Computed values

Compound, Space group, System, experiment, Functional, Remark, Result
MoSe2, C2/m, -, "MoSe2 (2H, P63/mmc): band gap 1.1 eV (indirect, bulk)", HSE06 hybrid DFT, -, calculated bandgap energy 0.00 eV
BaBC3N3, R-3c, "gap: HSE06, wavelength: 589, thickness: 500", -, "r²SCAN with independent particles and HSE06's gap, where absorption reaches 1 per μm", "by direct transitions alone, 0.05 eV above the indirect gap", threshold energy hν for an absorption coefficient of 1 per micron 2.92 eV